Calculated properties

When Li3Zn2Sn4 (P63/mmc) is calculated with r²SCAN, the zinc 3d density of states at the Fermi energy per eV per zinc atom is 0.010, the tin 5s density of states at the Fermi energy per eV per tin atom is 0.018 and the tin 5p density of states at the Fermi energy per eV per tin atom is 0.36.